{"formula": "VTa2ZrSi2", "sg": "Cm", "xc": "DFT-LDA", "density of states within about 0.2 eV of the Fermi level [states/eV per atom]": 0.752}
{"formula": "ZrNbCSn", "sg": "P-3m1", "xc": "DFT-LDA", "density of states within about 0.2 eV of the Fermi level [states/eV per atom]": 0.385}